orthorhombic lead bromide chloride (PbBrCl) in Pnma by DFT (r2SCAN) -> optical dielectric constant calculated with r2SCAN 5.43
orthorhombic GaDy3O6 in Cmc21 by DFT (r2SCAN) -> optical dielectric constant calculated with r2SCAN 3.88
orthorhombic Ti3Y2O9 in Pnma by DFT (r2SCAN) -> optical dielectric constant calculated with r2SCAN 5.69
LuPrO3 perovskite by DFT (r2SCAN) -> optical dielectric constant calculated with r2SCAN 4.32